Computed values

When the reaction O-H* + WCl5 → O-WCl4* + HCl at a full inhibitor layer of bis(dimethylamino)dimethylsilane (bound by SiMe2(NMe2)2 + H* → SiC4H12N* + C2H7N; 2.1 per nm²), less one molecule per cell, on amorphous SiO₂ film surface with an areal OH density of 4.1/nm² (supercell area 1.45 nm², p_gas = 10 Pa) is calculated with transition-state theory on r2SCAN+rVV10 (remark: not checked against measurements; one patch of a glass that a learned potential made; the reference layer relaxed to a lower form; the slab has a lower form; with estimated vibrations), the Arrhenius activation energy of the surface reaction starting from the adsorbed state at 400 °C is 1.04 eV, the log10(ν / s⁻¹) of the reaction out of the adsorbed state at 400 °C is 13.2, the decadic logarithm of the rate coefficient in s⁻¹ for reaction out of the adsorbed state at 400 °C is 5.4, the log10 of the reverse rate constant in s⁻¹ at 400 °C is 9.3 and the log10 of the probability of reaction per gas-surface collision at 400 °C is -5.4. When the reaction Cl* + SiH3Me → H* + SiH2MeCl (SiH3Me = methylsilane) on Cl/Si₀.₅Ge₀.₅(100)-(2×1) (two Cl per dimer, one on each atom) (supercell area 1.22 nm², p_gas = 10 Pa) is calculated with transition-state theory on r2SCAN+rVV10 (remark: this method missed its lab check on sticking probabilities; one random arrangement of the alloy), the Arrhenius activation energy of the surface reaction starting from the adsorbed state at 250 °C is 1.21 eV, the log10(ν / s⁻¹) of the reaction out of the adsorbed state at 250 °C is 11.0, the decadic logarithm of the rate coefficient in s⁻¹ for reaction out of the adsorbed state at 250 °C is -0.6, the log10 of the reverse rate constant in s⁻¹ at 250 °C is -0.8 and the log10 of the probability of reaction per gas-surface collision at 250 °C is -14.2. When the reaction Zr(NMe2)4 → C8H23N4Zr* + H* (by C-H scission; Zr(NMe2)4 = tetrakis(dimethylamido)zirconium) at a full inhibitor layer of acetic acid (bound by AcOH → C2H3O2* + ½ H2; 7.4 per nm²) on bare W(110) slab (supercell area 1.48 nm², p_gas = 10 Pa) is calculated with transition-state theory on optB88-vdW//r2SCAN+rVV10 (remark: not checked against measurements; the inhibitors move aside, over an unknown barrier; with estimated vibrations), the Arrhenius activation energy of the surface reaction starting from the adsorbed state at 250 °C is 2.62 eV, the decadic logarithm of the rate coefficient in s⁻¹ for reaction out of the adsorbed state at 250 °C is -17.2, the log10 of the reverse rate constant in s⁻¹ at 250 °C is 1.4 and the log10 of the probability of reaction per gas-surface collision at 250 °C is -29.8. We ran transition-state theory on r2SCAN+rVV10 on the reaction Mo(C6H6)2 → C12H11Mo* + H* (by C-H scission) at a full inhibitor layer of butanethiol (bound by BuSH → C4H9S* + ½ H2; 5.9 per nm²), less one molecule per cell, on bare Mo(110) slab (supercell area 1.54 nm², p_gas = 10 Pa) (remark: not checked against measurements; a spectator ligand has slipped on or left its metal; with estimated vibrations) and found that its Arrhenius activation energy of the surface reaction starting from the adsorbed state at 250 °C is 2.83 eV, its log10(ν / s⁻¹) of the reaction out of the adsorbed state at 250 °C is 11.8, its decadic logarithm of the rate coefficient in s⁻¹ for reaction out of the adsorbed state at 250 °C is -15.5 and its log10 of the reverse rate constant in s⁻¹ at 250 °C is 2.7. We ran transition-state theory on optB88-vdW//r2SCAN+rVV10 on the reaction [C4H9S]* + AlCl3 → Cl* + [C4H9S]AlCl2 at a full inhibitor layer of butanethiol (bound by BuSH → C4H9S* + ½ H2; 5.7 per nm²) on bare Ru(0001) slab (supercell area 1.57 nm², p_gas = 10 Pa) (remark: not checked against measurements; from a constrained structure, not a true saddle; the top may be a constrained point on the way into the layer; with estimated vibrations) and found that its Arrhenius activation energy of the surface reaction starting from the adsorbed state at 250 °C is 2.21 eV, its decadic logarithm of the rate coefficient in s⁻¹ for reaction out of the adsorbed state at 250 °C is -7.8, its log10 of the reverse rate constant in s⁻¹ at 250 °C is 6.5 and its log10 of the probability of reaction per gas-surface collision at 250 °C is -20.3. We ran transition-state theory on r2SCAN+rVV10 on the reaction [C4H9S]* + MoCp2H2 → H* + [C4H9S]MoH(C5H5)2 (MoCp2H2 = bis(cyclopentadienyl)dihydridomolybdenum) at a full inhibitor layer of butanethiol (bound by BuSH → C4H9S* + ½ H2; 5.6 per nm²), less one molecule per cell, on clean TiN(100) surface (supercell area 1.78 nm², p_gas = 10 Pa) (remark: not checked against measurements; a higher saddle may lie on the way; from a constrained structure, not a true saddle; the reference layer relaxed to a lower form; with estimated vibrations) and found that its Arrhenius activation energy of the surface reaction starting from the adsorbed state at 250 °C is 2.67 eV, its log10(ν / s⁻¹) of the reaction out of the adsorbed state at 250 °C is 12.3, its decadic logarithm of the rate coefficient in s⁻¹ for reaction out of the adsorbed state at 250 °C is -13.4 and its log10 of the probability of reaction per gas-surface collision at 250 °C is -26.7. We ran transition-state theory on rev-vdW-DF2//r2SCAN+rVV10 on the reaction Ru(tmm)(CO)3 → Ru(tmm)(CO)2* + CO* (Ru(tmm)(CO)3 = tricarbonyl(trimethylenemethane)ruthenium) at a full inhibitor layer of iodoethane (bound by EtI → C2H5* + I*; 2.7 per nm²), less one molecule per cell, on bare Cu(111) slab (supercell area 1.48 nm², p_gas = 10 Pa) (remark: not checked against measurements; the inhibitors move aside, over an unknown barrier; with estimated vibrations) and found that its Arrhenius activation energy of the surface reaction starting from the adsorbed state at 250 °C is 0.45 eV, its decadic logarithm of the rate coefficient in s⁻¹ for reaction out of the adsorbed state at 250 °C is 8.7, its log10 of the reverse rate constant in s⁻¹ at 250 °C is 7.9 and its log₁₀ of the forward reaction rate per surface site (s⁻¹) at 250 °C, back reaction ignored is 0.3. When the reaction [C2H5O]* + Hf(NMe2)4 → NMe2* + [C2H5O]Hf(NMe2)3 (Hf(NMe2)4 = tetrakis(dimethylamido)hafnium) at a full inhibitor layer of ethanol (bound by EtOH + OH* → C2H5O* + H2O; 4.5 per nm²) on hydroxylated m-ZrO₂(1̄11), bridging OH coverage 4.5 nm⁻² (supercell area 1.33 nm², p_gas = 10 Pa) is calculated with transition-state theory on r2SCAN+rVV10 (remark: not checked against measurements; from a constrained structure, not a true saddle; with estimated vibrations), the Arrhenius activation energy of the surface reaction starting from the adsorbed state at 250 °C is 1.29 eV, the log10(ν / s⁻¹) of the reaction out of the adsorbed state at 250 °C is 7.1, the decadic logarithm of the rate coefficient in s⁻¹ for reaction out of the adsorbed state at 250 °C is -5.4 and the log10 of the probability of reaction per gas-surface collision at 250 °C is -19.3.